Calculated properties

Formula; Symmetry; System; Theory; Remark; Result
Al₃Pd₂; P3̄m1; free-standing 0.74 nm diameter [10-10] nanowire, 20 atoms per repeat, as Al12Pd8, 300 K, current along the wire; PBEsol on rescaled r²SCAN geometries; "not checked against measurements; partly reconstructed from the ideal cut; a lower structure may have been missed; very sensitive to the Fermi level"; "ballistic quantum conductance at ΔE_F = -0.2 eV 1.29 G₀; ballistic quantum conductance at ΔE_F = -0.1 eV 1.19 G₀; ballistic quantum conductance at ΔE_F = +0.1 eV 3.20 G₀; ballistic quantum conductance at ΔE_F = +0.2 eV 2.37 G₀"
a-SiO₂ (4.1 OH/nm²); -; reaction O-H* + Si3H8 → O-SiH2(SiH3)* + SiH4 (first ligand exchange), 1.45 nm² cell; r²SCAN+rVV10; one patch of a glass that a learned potential made; "TS bond length of the new H-Si bond 2.13 Å; TS bond length of the new Si-O bond 1.85 Å; TS bond length of the scissile O-H bond 1.05 Å; Si-Si distance at the transition state (a bond that the reaction breaks) 2.77 Å; lower bound on the imaginary barrier frequency ω‡ 362 cm⁻¹"
F_O in amorphous Ga-Zn oxide (Ga:Zn = 5:1); -; mean over sites; r²SCAN; "a learned potential made the glass; not checked against measurements; the sites that gave a value needn't be typical"; "reaction energy for filling the oxygen vacancy with ½F₂ (charge state 0 → +1, Fermi level at the CBM, negative if favorable) -4.10 eV; reaction energy for filling the oxygen vacancy with ½F₂ (charge state +2 → +1, Fermi level at the CBM, negative if favorable) -5.09 eV"
amorphous phase of In-Ga-Zn-O with 1:1:4 cation stoichiometry; -; "O atom (neighbours Zn at 1.92 Å (which has 4 O), Zn at 1.97 Å (4 O), Zn at 2.03 Å (3 O), Zn at 2.04 Å (4 O); 3.44 Å from the defect) at an O vacancy (charge 0; the missing O was bonded to 4 Zn; nearest metals Zn at 1.6 Å, Zn at 1.9 Å, Zn at 1.9 Å, Zn at 3.0 Å and In at 3.6 Å)"; r²SCAN with half a core hole; "such values missed their lab check; a learned potential made the glass"; "O K-edge XANES onset shift (same atom, with defect minus without) -0.30 eV; shift of the intensity-weighted mean energy of the O K-edge absorption vs. the same atom with the defect absent -0.37 eV"
Cl-adsorbed In₀.₅Ga₀.₅As(110) (θ = 11.0 Cl/nm², initially adsorbate-free surface); -; reaction Cl(g) → Cl(surface), 1.46 nm² cell; rev-vdW-DF2//r²SCAN+rVV10; "r2SCAN+rVV10 missed its lab check on metals; a rebuilt layer, which a real surface needn't reach; the alloy is an ordered stand-in"; mean ΔE_rxn from zero up to this coverage -2.98 eV
clean (111) surface of copper; -; one impact of a neutral 25 eV Ne atom, incident along the normal, on a line that passes 0.71 Å from Cu at the top and 1.90 Å from Cu at the top, slab at 0 K, depths below the host's highest atom, negative above it; r²SCAN molecular dynamics; "the pseudopotentials make the closest collision's repulsion too low; one trajectory, not a mean"; "instantaneous projectile kinetic energy (t = 28.4 fs) 6.76 eV; instantaneous projectile kinetic energy (t = 36.7 fs) 7.14 eV; instantaneous projectile kinetic energy (t = 44.2 fs) 8.68 eV; instantaneous projectile kinetic energy (t = 51.3 fs) 9.18 eV; instantaneous projectile kinetic energy (t = 65 fs) 9.39 eV; instantaneous projectile kinetic energy (t = 71.9 fs) 9.40 eV"
the gas-phase dissociation Zr(OMe)4(NCMe) → Zr(OMe)4 + MeCN; -; NCMe: acetonitrile; ωB97M-V//ωB97X-D3(BJ); not checked against measurements; BDE at 0 K 0.28 eV
SiH₃* on hfac-precovered Ru(0001) (1.3 hfac/nm²); -; 1.59 nm² cell, hfac: hexafluoroacetylacetonate; rev-vdW-DF2; "this method missed its lab check on clean surfaces; the clean surface's cell may differ in width"; adsorption energy difference from the bare surface (positive if weaker) -0.02 eV